DFT (PBEsol) run on single Zn atom adsorbed at a close-packed step of Ta(110) finished: distance to the nearest Ta atom (at the step's foot) = 2.59 Å, Bader charge (at the step's foot) = -0.31 e, magnitude of its Hirshfeld spin moment (at the step's foot) = 0.00 μB